Calculated properties

r2SCAN-D4/SMD//B3LYP-D4 predicts that Ti–O bond cleavage in Ti(OH)3-OTi(OH)3 (TiO2 cluster model) by HF2⁻ and NH4⁺ in aqueous solution (with 3 extra explicit solvent waters and 1 molar etchant (already assembled), an alternative to the lowest-lying pathway found, new ligand first attaches to the metal center) (remark: this method missed its lab check; the metal has fewer neighbors than in many solids, so may react far more easily than its film; the metal may hold too few waters; ωB97M-V's barriers on metals are below measured ones; forms with a further bridge, which can be much lower, were left out) has a largest free energy barrier at 25 °C measured from the reactants or any preceding minimum of 57.9 kJ/mol.
DFT-r2SCAN predicts that B diffusion along the coincidence interface of Mo(110) with Ti-terminated TiN(111) (domain-matched at 14:13 surface unit cells, 0.8° twist, TiN carrying strains of 0.2% and -2.7%) (remark: this method missed its lab check; an idealized interface) has an activation enthalpy of diffusion in the [-111] direction, including any defect formation enthalpy of 2.25 eV, an activation enthalpy of diffusion in the [1-12] direction, including any defect formation enthalpy of 2.25 eV, an activation energy difference relative to bulk diffusion, along the easiest direction of 0.96 eV and a Q_gb,min − Q_bulk + E_seg of -0.98 eV.
transition-state theory on r2SCAN+rVV10 with PBEsol's prefactor gives a single Ni adatom at an A step (with a square microfacet) of Hf(0001) (remark: this method missed its lab check on barriers; the program warned about an electronic state; the slab's magnetism may be an artefact) an adatom jump rate per path on the terrace at 25 °C of 1.2e+08 s⁻¹, an adatom jump rate per path on the terrace at 100 °C of 9.4e+08 s⁻¹, an adatom jump rate per path on the terrace at 250 °C of 9.6e+09 s⁻¹ and an adatom jump rate per path on the terrace at 400 °C of 3.5e+10 s⁻¹.
rev-vdW-DF2 gives SiH3SiH2SiH2 adsorbed on Co/Si-terminated CoSi(100) precovered with 1.3 iPr-amd per nm² (1.56 nm² cell, iPr-amd: N,N'-diisopropylacetamidinate) (remark: this method missed its lab check on clean surfaces) a ΔE_f [SiH4(g)/H2(g) reference] of -2.74 eV.